Calculated properties

r2SCAN ΔSCF on r2SCAN+rVV10 geometries predicts that a surface Zr atom (bonded to 6 O, and to 2 Br of the adsorbate; 1.3 Å below the adsorbate-free surface's top heavy atom) beside reacted Br2 (split into Br (on Zr) and Br (on O and Zr)) on clean (-111) face of ZrO2 in the monoclinic phase (adsorbate coverage of 0.75 per nm²) (remark: its lab check passed, but had no case like this; its calibration, in a metal, may not carry over; other products may be lower; less sure for a transition metal in a compound) has a Zr 3d5/2 core-level binding energy (CLBE, from the surface's pre-adsorption vacuum level, aligned to one measured peak) of 186.76 eV.